{"compound": "TiCoNiSi6", "space_group": "I4mm, no. 107", "system": "(100) slab, 3.7 Å thin film", "method": "DFT-PBE", "mean distance to the nearest neighbour [Å]": 2.358, "distance between the film's outermost nuclei [Å]": 2.452, "shortest distance between two atoms [Å]": 2.253}
{"compound": "NbAs2", "space_group": "C2/m, no. 12", "system": "(010) slab, 6.8 Å thin film", "method": "DFT-PBE", "mean distance to the nearest neighbour [Å]": 2.574, "distance between the film's outermost nuclei [Å]": 5.216, "shortest distance between two atoms [Å]": 2.502}
{"compound": "TiCo2Al", "space_group": "P4/mmm, no. 123", "system": "(110) slab, 4.1 Å thin film", "method": "DFT-PBEsol", "mean distance to the nearest neighbour [Å]": 2.385, "distance between the film's outermost nuclei [Å]": 2.368, "shortest distance between two atoms [Å]": 2.365}
{"compound": "CrMnAlSb", "space_group": "P21, no. 4", "system": "(001) slab, 9.9 Å thin film", "method": "DFT-PBE", "mean distance to the nearest neighbour [Å]": 2.594, "distance between the film's outermost nuclei [Å]": 9.110, "shortest distance between two atoms [Å]": 2.555}
{"compound": "TiCuAl4", "space_group": "P4/nmm, no. 129", "system": "(100) slab, 6.1 Å thin film", "method": "DFT-PBE", "mean distance to the nearest neighbour [Å]": 2.532, "distance between the film's outermost nuclei [Å]": 5.179, "shortest distance between two atoms [Å]": 2.380}
{"compound": "CoNiSi4", "space_group": "P4/mmm", "system": "(101) surface, 12.3 Å film", "method": "DFT-PBEsol", "mean distance to the nearest neighbour [Å]": 2.285, "distance between the film's outermost nuclei [Å]": 10.60, "shortest distance between two atoms [Å]": 2.254}
{"compound": "Ti", "space_group": "P6/mmm, no. 191", "system": "(11-20) slab, 4.5 Å thin film", "method": "DFT-PBEsol", "remark": "doubtful", "mean distance to the nearest neighbour [Å]": 2.637, "shortest distance between two atoms [Å]": 2.614}
{"compound": "In3PSb2", "space_group": "Imm2, no. 44", "system": "(010) slab, 6.7 Å thin film", "method": "DFT-PBEsol", "mean distance to the nearest neighbour [Å]": 2.662, "distance between the film's outermost nuclei [Å]": 5.040, "shortest distance between two atoms [Å]": 2.571}
{"compound": "HfSnO4", "space_group": "Cmmm", "system": "(100) surface, 10.2 Å film", "method": "DFT-PBEsol", "mean distance to the nearest neighbour [Å]": 2.019, "distance between the film's outermost nuclei [Å]": 9.324, "shortest distance between two atoms [Å]": 1.962}
{"compound": "antifluorite Rb2Se", "space_group": "Fm-3m", "system": "(110) surface, 11.5 Å film", "method": "DFT-r2SCAN", "mean distance to the nearest neighbour [Å]": 3.405, "distance between the film's outermost nuclei [Å]": 8.529, "shortest distance between two atoms [Å]": 3.382}
{"compound": "Y2In", "space_group": "P63/mmc", "system": "(10-10) surface, 18.5 Å film", "method": "DFT-PBEsol", "mean distance to the nearest neighbour [Å]": 3.118, "distance between the film's outermost nuclei [Å]": 16.86, "shortest distance between two atoms [Å]": 2.969}
{"compound": "WMo", "space_group": "Cmmm, no. 65", "system": "(100) slab, 7.9 Å thin film", "method": "DFT-PBEsol", "mean distance to the nearest neighbour [Å]": 2.641, "distance between the film's outermost nuclei [Å]": 6.018, "shortest distance between two atoms [Å]": 2.607}
{"compound": "SnCuO2", "space_group": "P4mm", "system": "sheet, 1 layer", "method": "PBE+D3(BJ)", "mean distance to the nearest neighbour [Å]": 2.023, "height between the outermost atoms [Å]": 1.566, "lattice constant a [Å]": 3.821}
{"compound": "ZnAs", "space_group": "Pbca, no. 61", "system": "(001) slab, 11.5 Å thin film", "method": "DFT-PBE", "mean distance to the nearest neighbour [Å]": 2.450, "distance between the film's outermost nuclei [Å]": 9.502, "shortest distance between two atoms [Å]": 2.407}
{"compound": "Ba2Bi2O2Se3", "space_group": "C2/m", "system": "(010) surface, 4.2 Å film", "method": "DFT-PBEsol", "mean distance to the nearest neighbour [Å]": 2.370, "distance between the film's outermost nuclei [Å]": 2.510, "shortest distance between two atoms [Å]": 2.104}
{"compound": "TiCrS2", "space_group": "P-3m1, no. 164", "system": "(10-10) slab, 5.9 Å thin film", "method": "DFT-PBE", "mean distance to the nearest neighbour [Å]": 2.398, "distance between the film's outermost nuclei [Å]": 5.009, "shortest distance between two atoms [Å]": 2.380}
{"compound": "InAl3As4", "space_group": "I4/mmm, no. 139", "system": "(100) slab, 13.4 Å thin film", "method": "DFT-PBEsol", "mean distance to the nearest neighbour [Å]": 2.595, "distance between the film's outermost nuclei [Å]": 11.16, "shortest distance between two atoms [Å]": 2.523}
{"compound": "MoSeTe", "space_group": "P-3m1, no. 164", "system": "2D sheet, 2-layer slab", "method": "PBE+D3(BJ)", "mean distance to the nearest neighbour [Å]": 2.599, "height between the outermost atoms [Å]": 10.27, "mean spacing of the layers [Å]": 6.850}
{"compound": "Ba2Mn2OSe2F2", "space_group": "I4/mmm", "system": "(100) surface, 6.4 Å film", "method": "DFT-PBEsol", "mean distance to the nearest neighbour [Å]": 2.363, "distance between the film's outermost nuclei [Å]": 4.460, "shortest distance between two atoms [Å]": 1.916}
{"compound": "GaTeCl", "space_group": "Pnnm, no. 58", "system": "2D sheet, 2-layer slab", "method": "r2SCAN+D3(BJ)", "mean distance to the nearest neighbour [Å]": 2.330, "height between the outermost atoms [Å]": 12.49, "mean spacing of the layers [Å]": 7.275}
{"compound": "rutile (TiO2)", "system": "(110) slab, 9.7 Å thin film", "method": "DFT (LDA)", "mean distance to the nearest neighbour [Å]": 1.869, "distance between the film's outermost nuclei [Å]": 8.853, "shortest distance between two atoms [Å]": 1.814}
{"compound": "CuAuSn", "space_group": "I4/mmm, no. 139", "system": "(100) slab, 8.1 Å thin film", "method": "DFT-PBEsol", "mean distance to the nearest neighbour [Å]": 2.626, "distance between the film's outermost nuclei [Å]": 6.029, "shortest distance between two atoms [Å]": 2.574}
{"compound": "WMoS2Se2", "space_group": "Cm, no. 8", "system": "2D sheet, 2-layer slab", "method": "PBE+D3(BJ)", "mean distance to the nearest neighbour [Å]": 2.444, "height between the outermost atoms [Å]": 9.759, "mean spacing of the layers [Å]": 6.243}
{"compound": "MgCd2O3", "space_group": "P3m1, no. 156", "system": "(11-20) slab, 7.0 Å thin film", "method": "DFT-PBE", "mean distance to the nearest neighbour [Å]": 2.038, "distance between the film's outermost nuclei [Å]": 5.538, "shortest distance between two atoms [Å]": 1.894}
{"compound": "ScGaO3", "space_group": "R3c, no. 161", "system": "(11-20) slab, 5.2 Å thin film", "method": "DFT-PBE", "mean distance to the nearest neighbour [Å]": 1.948, "distance between the film's outermost nuclei [Å]": 4.371, "shortest distance between two atoms [Å]": 1.851}
{"compound": "Sb2OS2", "space_group": "C2/m, no. 12", "system": "2D sheet, 2-layer slab", "method": "r2SCAN+D3(BJ)", "mean distance to the nearest neighbour [Å]": 2.280, "height between the outermost atoms [Å]": 8.578, "mean spacing of the layers [Å]": 5.382}
{"compound": "SrHfSbBi", "space_group": "R3m, no. 160", "system": "(11-20) slab, 4.3 Å thin film", "method": "DFT-PBEsol", "mean distance to the nearest neighbour [Å]": 2.933, "distance between the film's outermost nuclei [Å]": 2.781, "shortest distance between two atoms [Å]": 2.789}
{"compound": "MgZnTe2", "space_group": "Pmn21, no. 31", "system": "(100) slab, 8.9 Å thin film", "method": "DFT-PBE", "mean distance to the nearest neighbour [Å]": 2.662, "distance between the film's outermost nuclei [Å]": 7.337, "shortest distance between two atoms [Å]": 2.589}
{"compound": "Mg2Zn", "space_group": "C2/m, no. 12", "system": "(001) slab, 7.1 Å thin film", "method": "DFT-PBEsol", "mean distance to the nearest neighbour [Å]": 2.752, "distance between the film's outermost nuclei [Å]": 5.636, "shortest distance between two atoms [Å]": 2.588}
{"compound": "PtPdGeSi", "space_group": "Pmn21, no. 31", "system": "(100) slab, 7.2 Å thin film", "method": "DFT-PBEsol", "mean distance to the nearest neighbour [Å]": 2.401, "distance between the film's outermost nuclei [Å]": 5.496, "shortest distance between two atoms [Å]": 2.331}
{"compound": "Ga2BAs3", "space_group": "Imm2, no. 44", "system": "(100) slab, 5.7 Å thin film", "method": "DFT-PBE", "mean distance to the nearest neighbour [Å]": 2.219, "distance between the film's outermost nuclei [Å]": 4.378, "shortest distance between two atoms [Å]": 2.043}
{"compound": "Fe2CoNi", "space_group": "P4/mmm, no. 123", "system": "(110) slab, 8.2 Å thin film", "method": "DFT-PBE", "mean distance to the nearest neighbour [Å]": 2.410, "distance between the film's outermost nuclei [Å]": 6.350, "shortest distance between two atoms [Å]": 2.382}